With r²SCAN+rVV10, we obtain for Pu3TeCl7 in #156 a 6d orbital population per Pu atom (occupied states) of 1.8, a 5f orbital population per Pu atom (occupied states) of 5.3, a VBM-referenced center of mass of the occupied Pu 5f partial DOS of -0.59 eV, a 5s orbital population per Te atom (occupied states) of 1.6, a VBM-referenced center of mass of the occupied Te 5s partial DOS of -9.73 eV and a 5p orbital population per Te atom (occupied states) of 4.3.
With DFT-r2SCAN, we obtain for Sr5Au5Zn2 in #12 a 5d orbital population per Au atom (occupied states) of 9.9, an E_F-referenced center of mass of the occupied Au 5d partial DOS of -4.70 eV, a 3d orbital population per Zn atom (occupied states) of 10 and an E_F-referenced center of mass of the occupied Zn 3d partial DOS of -7.75 eV.
With DFT-r2SCAN, we obtain for MgTiPd2Al2 in #164 a 3d orbital population per Ti atom (occupied states) of 2.9, an E_F-referenced center of mass of the occupied Ti 3d partial DOS of -1.63 eV, a 4d orbital population per Pd atom (occupied states) of 9.3, an E_F-referenced center of mass of the occupied Pd 4d partial DOS of -3.81 eV, a 3p orbital population per Al atom (occupied states) of 2.5 and an E_F-referenced center of mass of the occupied Al 3p partial DOS of -2.95 eV.
With DFT-r2SCAN, we obtain for Mg2ZrZn9 in #166 a 4d orbital population per Zr atom (occupied states) of 3.8, an E_F-referenced center of mass of the occupied Zr 4d partial DOS of -1.92 eV, a 3d orbital population per Zn atom (occupied states) of 10 and an E_F-referenced center of mass of the occupied Zn 3d partial DOS of -7.98 eV.
With DFT-r2SCAN, we obtain for Cr9FeB6 in I4/m a 3d orbital population per Cr atom (occupied states) of 5.1, an E_F-referenced center of mass of the occupied Cr 3d partial DOS of -2.74 eV, a 3d orbital population per Fe atom (occupied states) of 6.7, an E_F-referenced center of mass of the occupied Fe 3d partial DOS of -2.99 eV, a 2p orbital population per B atom (occupied states) of 2.6 and an E_F-referenced center of mass of the occupied B 2p partial DOS of -4.46 eV.
With r²SCAN+rVV10, we obtain for NpIBrF in R3m a 4p orbital population per Br atom (occupied states) of 5.3, a VBM-referenced center of mass of the occupied Br 4p partial DOS of -3.28 eV, a 2p orbital population per F atom (occupied states) of 5.4 and a VBM-referenced center of mass of the occupied F 2p partial DOS of -6.40 eV.
With DFT-r2SCAN, we obtain for ScGaSi in Cmcm a 3p orbital population per Si atom (occupied states) of 2.9 and an E_F-referenced center of mass of the occupied Si 3p partial DOS of -3.31 eV.
Calculations on BaMn3Ge2 in #194 with DFT-r2SCAN yield a 4p orbital population per Ge atom (occupied states) of 3.8 and an E_F-referenced center of mass of the occupied Ge 4p partial DOS of -2.51 eV.
Calculations on CrSbTe in #198 with DFT-r2SCAN yield a 3d orbital population per Cr atom (occupied states) of 4.9, a VBM-referenced center of mass of the occupied Cr 3d partial DOS of -1.69 eV, a 5s orbital population per Sb atom (occupied states) of 1.7, a VBM-referenced center of mass of the occupied Sb 5s partial DOS of -8.58 eV, a 5p orbital population per Sb atom (occupied states) of 3.5 and a VBM-referenced center of mass of the occupied Sb 5p partial DOS of -2.09 eV.
Calculations on RbAcCuO3 in C2/m with r²SCAN+U yield a 4p orbital population per Rb atom (occupied states) of 5.9, a VBM-referenced center of mass of the occupied Rb 4p partial DOS of -10.45 eV, a 3d orbital population per Cu atom (occupied states) of 9.3, a VBM-referenced center of mass of the occupied Cu 3d partial DOS of -3.81 eV, a 6d orbital population per Ac atom (occupied states) of 1.2 and a VBM-referenced center of mass of the occupied Ac 6d partial DOS of -2.58 eV.
With DFT-r2SCAN, we obtain for Fe2NbSn in #225 a 3d orbital population per Fe atom (occupied states) of 6.9, an E_F-referenced center of mass of the occupied Fe 3d partial DOS of -2.32 eV, a 4d orbital population per Nb atom (occupied states) of 4.4, an E_F-referenced center of mass of the occupied Nb 4d partial DOS of -2.83 eV, a 5s orbital population per Sn atom (occupied states) of 1.3 and an E_F-referenced center of mass of the occupied Sn 5s partial DOS of -9.19 eV.
With r²SCAN+rVV10, we obtain for Ba2CuS3 in #71 a 5p orbital population per Ba atom (occupied states) of 6.0, an E_F-referenced center of mass of the occupied Ba 5p partial DOS of -12.57 eV, a 3d orbital population per Cu atom (occupied states) of 9.6, an E_F-referenced center of mass of the occupied Cu 3d partial DOS of -2.94 eV, a 3p orbital population per S atom (occupied states) of 5.2 and an E_F-referenced center of mass of the occupied S 3p partial DOS of -2.45 eV.
With r²SCAN+rVV10, we obtain for B2 potassium iodide a 3p orbital population per K atom (occupied states) of 6.0, a VBM-referenced center of mass of the occupied K 3p partial DOS of -13.17 eV, a 5p orbital population per I atom (occupied states) of 5.7 and a VBM-referenced center of mass of the occupied I 5p partial DOS of -1.18 eV.
Calculations on Sr2Ir in Fm-3m with DFT-r2SCAN yield a 5d orbital population per Ir atom (occupied states) of 9.0 and an E_F-referenced center of mass of the occupied Ir 5d partial DOS of -1.42 eV.
With DFT-r2SCAN, we obtain for Y2PdGe2 in C2/m a 4d orbital population per Y atom (occupied states) of 2.0, an E_F-referenced center of mass of the occupied Y 4d partial DOS of -2.30 eV, a 4d orbital population per Pd atom (occupied states) of 9.2, an E_F-referenced center of mass of the occupied Pd 4d partial DOS of -3.54 eV, a 4s orbital population per Ge atom (occupied states) of 1.3 and an E_F-referenced center of mass of the occupied Ge 4s partial DOS of -8.90 eV.
With r²SCAN+rVV10, we obtain for Ba2La4Bi3N2 in #139 a 6s orbital population per Bi atom (occupied states) of 1.7, an E_F-referenced center of mass of the occupied Bi 6s partial DOS of -10.59 eV, a 6p orbital population per Bi atom (occupied states) of 4.1, an E_F-referenced center of mass of the occupied Bi 6p partial DOS of -2.08 eV, a 2p orbital population per N atom (occupied states) of 4.0 and an E_F-referenced center of mass of the occupied N 2p partial DOS of -2.43 eV.
With DFT-r2SCAN, we obtain for ZrPdGa2 in #63 a 4p orbital population per Ga atom (occupied states) of 2.3 and an E_F-referenced center of mass of the occupied Ga 4p partial DOS of -3.62 eV.
With DFT-r2SCAN, we obtain for HfTiCN in R3m a 2p orbital population per N atom (occupied states) of 4.2 and an E_F-referenced center of mass of the occupied N 2p partial DOS of -5.07 eV.
With DFT-r2SCAN, we obtain for ZrTi2As in #63 a 4p orbital population per As atom (occupied states) of 3.9 and an E_F-referenced center of mass of the occupied As 4p partial DOS of -4.13 eV.
Calculations on Y4Zn5Si6 in #36 with DFT-r2SCAN yield a 4d orbital population per Y atom (occupied states) of 2.3, an E_F-referenced center of mass of the occupied Y 4d partial DOS of -3.04 eV, a 3d orbital population per Zn atom (occupied states) of 9.9, an E_F-referenced center of mass of the occupied Zn 3d partial DOS of -8.07 eV, a 3p orbital population per Si atom (occupied states) of 3.5 and an E_F-referenced center of mass of the occupied Si 3p partial DOS of -3.07 eV.
With r²SCAN+rVV10, we obtain for InSb2Se3 in #164 a 4p orbital population per Se atom (occupied states) of 4.5 and an E_F-referenced center of mass of the occupied Se 4p partial DOS of -3.51 eV.
Calculations on nissonite (Cu2Mg2(PO4)2(OH)2·5H2O) with r²SCAN+U+rVV10 yield a 2p orbital population per O atom (occupied states) of 5.1 and a VBM-referenced center of mass of the occupied O 2p partial DOS of -3.19 eV.
Calculations on Ca2BiIrO6 in #14 with DFT-r2SCAN yield a 2p orbital population per O atom (occupied states) of 5.1 and an E_F-referenced center of mass of the occupied O 2p partial DOS of -3.83 eV.
Calculations on La3Ag2 in #123 with DFT-r2SCAN yield a 5d orbital population per La atom (occupied states) of 2.3, an E_F-referenced center of mass of the occupied La 5d partial DOS of -1.32 eV, a 4f orbital population per La atom (occupied states) of 0.1, an E_F-referenced center of mass of the occupied La 4f partial DOS of -1.14 eV, a 4d orbital population per Ag atom (occupied states) of 9.7 and an E_F-referenced center of mass of the occupied Ag 4d partial DOS of -5.04 eV.